Computed values

At the B2GP-PLYP-D3(BJ)//ωB97X-D3(BJ) level, the gas-phase dissociative electron attachment e⁻ + HfCp(OH) → HfCp + OH⁻ (remark: not checked against measurements; spin-contaminated) shows a thermochemical threshold energy at 0 K of 4.05 eV. At the PBE0-D3(BJ)//ωB97X-D3(BJ) level, the gas-phase dissociative ionization e⁻ + CoBr(CO)2 → Co(CO)2 + Br⁺ + 2 e⁻ (remark: not checked against measurements; the double hybrid and the other functionals disagree) shows a thermochemical threshold energy at 0 K of 15.15 eV. According to r2SCAN-D4//ωB97X-D3(BJ), the gas-phase reaction e + Co(O$_2$CH)$_2$ → Co(O$_2$CH) + O$_2$CH⁺ + 2e with rearrangement of the cation (remark: not checked against measurements) has a thermochemical threshold energy at 0 K of 12.40 eV. According to PBE0-D3(BJ)//ωB97X-D3(BJ), dissociative electron ionisation of isolated Mo(CO)2(N2) (products: Mo(CO)(N2), CO⁺, 2 e⁻) (remark: not checked against measurements; a ground state's spin is unsure) has a thermochemical threshold energy at 0 K of 16.34 eV. According to CCSD(T)//ωB97X-D3(BJ), O atom elimination from TeO$_2$ upon gas-phase electron capture to leave the TeO⁻ anion (remark: not checked against measurements) has a thermochemical threshold energy at 0 K of 2.22 eV. According to PBE0-D3(BJ)//ωB97X-D3(BJ), the gas-phase dissociative ionization e⁻ + Si(nPr)Cl2 → Si(nPr)Cl⁺ + Cl + 2 e⁻ (remark: not checked against measurements) has a thermochemical threshold energy at 0 K of 11.52 eV. At the B2GP-PLYP-D3(BJ)//ωB97X-D3(BJ) level, H atom elimination from TeH(CF$_3$) upon gas-phase electron capture to leave the Te(CF$_3$)⁻ anion (remark: not checked against measurements) shows a thermochemical threshold energy at 0 K of 0.08 eV. At the ωB97M-V//ωB97X-D3(BJ) level, NH$_2$⁻ formation from SnCl(NH$_2$)$_2$ by gas-phase DEA with loss of neutral SnCl(NH$_2$) (remark: not checked against measurements) shows a thermochemical threshold energy at 0 K of 0.51 eV.